Computed values

Calculations on monoclinic LiAg₃Mn₂O₆ in C2/m with r2SCAN+U yield an Ag 4d electron count per atom (filled states) of 9.7, a DOS-weighted average of E − E_VBM over occupied Ag 4d states of -3.32 eV, a Mn 3d electron count per atom (filled states) of 4.8, a DOS-weighted average of E − E_VBM over occupied Mn 3d states of -4.20 eV, an O 2p electron count per atom (filled states) of 5.0 and a DOS-weighted average of E − E_VBM over occupied O 2p states of -3.32 eV. Calculations on hexagonal Y₃AgSiS₇ in P6₃ with DFT (r2SCAN) yield an Ag 4d electron count per atom (filled states) of 9.7, a DOS-weighted average of E − E_VBM over occupied Ag 4d states of -3.92 eV, an Y 4d electron count per atom (filled states) of 1.7, a Si 3p electron count per atom (filled states) of 2.2, a S 3p electron count per atom (filled states) of 4.7 and a DOS-weighted average of E − E_VBM over occupied S 3p states of -2.50 eV. Calculations on trigonal K₂ThI₆ in P-31m with r2SCAN+rVV10 yield a K 3p electron count per atom (filled states) of 6.0, a DOS-weighted average of E − E_VBM over occupied K 3p states of -12.45 eV, a Th 6d electron count per atom (filled states) of 2.3, a Th 5f electron count per atom (filled states) of 0.6, a DOS-weighted average of E − E_VBM over occupied Th 5f states of -0.62 eV and an I 5p electron count per atom (filled states) of 5.4. With DFT (r2SCAN), we obtain for tetragonal ScPd₆As in P4/mmm an As 4p electron count per atom (filled states) of 3.3 and a mean energy of the filled arsenic 4p states measured from the Fermi level of -4.95 eV. With DFT (r2SCAN), we obtain for tetragonal La₅Ni₂Bi in I4/mcm a Bi 6s electron count per atom (filled states) of 1.6, a mean energy of the filled bismuth 6s states measured from the Fermi level of -11.01 eV, a Bi 6p electron count per atom (filled states) of 3.6 and a mean energy of the filled bismuth 6p states measured from the Fermi level of -2.62 eV. Calculations on tetragonal La₂AuO₂ in I4/mmm with DFT (r2SCAN) yield a La 5d electron count per atom (filled states) of 1.4, a mean energy of the filled lanthanum 5d states measured from the Fermi level of -4.52 eV, a La 4f electron count per atom (filled states) of 0.2, a mean energy of the filled lanthanum 4f states measured from the Fermi level of -4.18 eV, an Au 5d electron count per atom (filled states) of 9.7 and a mean energy of the filled gold 5d states measured from the Fermi level of -4.41 eV. With DFT (r2SCAN), we obtain for monoclinic YbZnF₄ in P2₁/c a F 2p electron count per atom (filled states) of 5.6 and a mean energy of the filled fluorine 2p states measured from the Fermi level of -6.72 eV. Calculations on monoclinic Ga₂AlTe₃ in C2/m with r2SCAN+rVV10 yield a Ga 4s electron count per atom (filled states) of 1.2, a DOS-weighted average of E − E_VBM over occupied Ga 4s states of -6.35 eV, a Ga 4p electron count per atom (filled states) of 1.9, an Al 3p electron count per atom (filled states) of 1.9, a Te 5s electron count per atom (filled states) of 1.7 and a DOS-weighted average of E − E_VBM over occupied Te 5s states of -11.09 eV. Calculations on La6Sn2BiTe3 in C2/m with r2SCAN+rVV10 yield a Sn 5p electron count per atom (filled states) of 3.0, a mean energy of the filled tin 5p states measured from the Fermi level of -1.21 eV, a Bi 6s electron count per atom (filled states) of 1.6, a mean energy of the filled bismuth 6s states measured from the Fermi level of -10.69 eV, a Bi 6p electron count per atom (filled states) of 3.7 and a mean energy of the filled bismuth 6p states measured from the Fermi level of -2.13 eV. With DFT (r2SCAN), we obtain for tetragonal Y₂Cu₂B₂CN in P4mm a C 2p electron count per atom (filled states) of 3.2, a mean energy of the filled carbon 2p states measured from the Fermi level of -3.34 eV, a N 2p electron count per atom (filled states) of 4.0 and a mean energy of the filled nitrogen 2p states measured from the Fermi level of -5.09 eV. Calculations on monoclinic Cs₂SnP₂Se₆ in P2₁/c with r2SCAN+rVV10 yield a Se 4p electron count per atom (filled states) of 4.6 and a DOS-weighted average of E − E_VBM over occupied Se 4p states of -2.02 eV. Calculations on monoclinic Ba₂In₂SnBi₄ in C2/m with r2SCAN+rVV10 yield a Ba 5p electron count per atom (filled states) of 6.0, a mean energy of the filled barium 5p states measured from the Fermi level of -14.41 eV, an In 5s electron count per atom (filled states) of 1.4, a mean energy of the filled indium 5s states measured from the Fermi level of -5.31 eV, an In 5p electron count per atom (filled states) of 1.9 and a Sn 5s electron count per atom (filled states) of 1.8. Calculations on orthorhombic Ta₂Pd₃Se₈ in Pbam with DFT (r2SCAN) yield a Pd 4d electron count per atom (filled states) of 8.9, a DOS-weighted average of E − E_VBM over occupied Pd 4d states of -2.95 eV, a Ta 5d electron count per atom (filled states) of 3.7, a Se 4p electron count per atom (filled states) of 4.3 and a DOS-weighted average of E − E_VBM over occupied Se 4p states of -2.77 eV. Calculations on orthorhombic CaPtPb in Pnma with DFT (r2SCAN) yield a Pt 5d electron count per atom (filled states) of 9.2, a mean energy of the filled platinum 5d states measured from the Fermi level of -3.01 eV, a Pb 6s electron count per atom (filled states) of 1.7, a mean energy of the filled lead 6s states measured from the Fermi level of -8.93 eV, a Pb 6p electron count per atom (filled states) of 3.1 and a mean energy of the filled lead 6p states measured from the Fermi level of -2.81 eV. Calculations on fluorite-type SmH₂ with DFT (r2SCAN) yield a Sm 5d electron count per atom (filled states) of 2.1, a mean energy of the filled samarium 5d states measured from the Fermi level of -2.96 eV, a H 1s electron count per atom (filled states) of 1.2 and a mean energy of the filled hydrogen 1s states measured from the Fermi level of -4.67 eV. With r2SCAN+rVV10, we obtain for monoclinic Sn₅TeSe₅ in C2/m a Sn 5s electron count per atom (filled states) of 1.8, a mean energy of the filled tin 5s states measured from the Fermi level of -6.24 eV, a Sn 5p electron count per atom (filled states) of 1.9, a Te 5s electron count per atom (filled states) of 1.7, a mean energy of the filled tellurium 5s states measured from the Fermi level of -11.72 eV and a Te 5p electron count per atom (filled states) of 4.2.